Calculated properties

rev-vdW-DF2 run on SiH(CH3)3 adsorbed on Ru(0001) precovered with hexafluoroacetylacetonate at 1.3 per nm², 1.59 nm² cell, hfac: hexafluoroacetylacetonate (remark: an adsorbed state may be short-lived; it may split as it lands) finished: shortest H–Ru bond length between adsorbate and surface = 1.78 Å, longest C–Si bond in the adsorbed species = 1.87 Å, d(Si–H) in the adsorbate = 1.59 Å